Simulation summary

r2SCAN meta-GGA gives Cd_Hg (site 3 of 4) in Mg₂Hg₄Se₃Te₃ in P1, #1 (on 1 of 12 sublattice sites) an energy of substitution of -0.89 eV.
r2SCAN meta-GGA gives neutral v_S in thiospinel NiCo₂S₄ (28-atom simulation cell) a mean outward NN displacement Δr around the defect of 0.158 angstrom and a largest displacement of a host atom of 0.278 angstrom.
r2SCAN meta-GGA gives S substituting for N in Zr6NO in R-3 (1 in 4) a cell length a of 5.687 angstrom, a c-axis lattice parameter of 15.90 angstrom, an average nearest-neighbor distance at the 6-coordinate dopant site of 2.460 angstrom and a relative variation of the volume per atom of 2.396 %.
DFT (PBEsol) gives SrCaIrAuIn₄ in P1, #1 a D(E) averaged from about 0.4 eV below to about 0.4 eV above EF of 0.457 states/eV per atom and an enthalpy of mixing ΔH_mix from the Amm2 end members Sr₂IrAuIn₄ and Ca₂IrAuIn₄ of 3.544 meV per atom.
r2SCAN meta-GGA gives Sc₆Sb₅Te in C2/m, #12 an E_f of -1.19 eV per atom.
r²SCAN+SOC gives neutral Hᵢ in Y₈SbAs₃Te₄ in R-3m, #166 (32-atom cell, chemical potentials of the pure elements) (remark: doubtful: it includes the strain energy of another functional's geometry) a defect formation enthalpy ΔHf of 0.04 eV.
HSE06 hybrid DFT predicts that Mn3P in Cmcm (remark: not the ground state) has a D(E) averaged from about 0.2 eV below to about 0.2 eV above EF of 0.466 states/eV per atom, a spin polarization near the Fermi level of -38.38 % and a highest spin magnetic moment among all atomic sites of 3.920 Bohr magnetons.
r2SCAN meta-GGA gives neutral v_Sr in SrS₂ in C2/c, #15 (24-atom simulation cell) a mean outward NN displacement Δr around the defect of 0.021 angstrom and a largest displacement of a host atom of 0.132 angstrom.
r2SCAN meta-GGA gives Sb_Si in Al₅Si in P31m, #157 (on 1 of 12 sublattice sites) (remark: doubtful: the k-mesh, or the interpolation on it, may be too coarse) a cell length a of 4.895 angstrom and a c-axis lattice parameter of 4.567 angstrom.
DFT (PBEsol) predicts that neutral v_O (next to 2 Sn and 1 Zr) in ordered Hf₀.₅Zr₀.₅SnO₄ in Pm, #6 (24-atom simulation cell) has a computed largest energy gap near the Fermi level of 1.270 eV and a computed E_LUMO − E_HOMO of 1.270 eV.
vdW-DF-C09 gives a free-standing 2D crystal of Ge₂AlTaO₆ in R3, #146 (2-layer slab) a computed band gap Eg of 2.31 eV.
r²SCAN+D3(BJ) gives Ti5Zn4Ga in P4/mmm a D(E) averaged from about 0.4 eV below to about 0.4 eV above EF of 0.886 states/eV per atom.
DFT (PBEsol) predicts that a slab cut parallel to the (001) plane of ordered Mg₀.₅Zn₀.₅O (~12 Å thick ({110} of the parent cubic lattice), outermost Zn replaced by Cu) has an E_vac − EF of 6.03 eV.
r2SCAN meta-GGA predicts that Mg₂Rh₄AlSi in P4/mmm, #123 (remark: doubtful) has an enthalpy of mixing ΔH_mix from the Fm-3m end members MgRh₂Si and MgRh₂Al of -37.67 meV per atom.
HSE06 hybrid DFT predicts that the (100) surface of V8Au in I4/mmm (17.7 Å film) (remark: doubtful: a missing or small moment may come from starting with too little spin, or none) has an E_vac − EF of 3.71 eV.
PET-MAD-S 1.6 (machine-learned potential) predicts that Zn_Al (13-fold site) in Ti₆Ir₇Al₁₆ in Fm-3m, #225 (on 1 of 16 sublattice sites) has an energy of substitution of 0.94 eV.
DFT (PBEsol) gives the (010) face of Pb₂SnS₃ in Pmmn, #59 (slab thickness = 6.2 Å) an ionization potential (IP) of 3.74 eV.
MACE-MPA-0 (machine-learned potential) predicts that the (010) surface of Cu2SiTe3 in Cc (12.5 Å film) has a surface energy γ of 0.32 J/m^2.
r²SCAN+rVV10 predicts that Cs₂RbCrF₆ in Fm-3m, #225 has an average volume per atom of 18.8 Å^3/atom.
DFT-LDA gives LaYBi in P4/nmm a D(E) averaged from about 0.2 eV below to about 0.2 eV above EF of 1.010 states/eV per atom.
HSE06 hybrid DFT predicts that Ge substituting for Ga in Mo2Ga2C in P63/mmc (1 in 16) has an energy of substitution of 0.04 eV.
DFT (PBEsol) predicts that a (100) film of Hf4Ru3Ir (about 11 Å thick ({110} on the underlying cubic axes), with Co for the outermost Ru) has a D(E) averaged from about 0.2 eV below to about 0.2 eV above EF of 0.439 states/eV per atom.
WC predicts that the (100) face of Ni₂MnGa in I4/mmm, #139 (slab thickness = 3.7 Å) has a D(E) averaged from about 0.2 eV below to about 0.2 eV above EF of 0.591 states/eV per atom, a spin polarization near the Fermi level of -7.03 % and a highest spin magnetic moment among all atomic sites of 4.140 Bohr magnetons.
rev-vdW-DF2 gives a free-standing 2D crystal of ordered InTe₀.₅Se₀.₅ in P-3m1, #164 (1-layer slab) a hole conductivity effective mass (directional harmonic mean) of 0.222 m_0.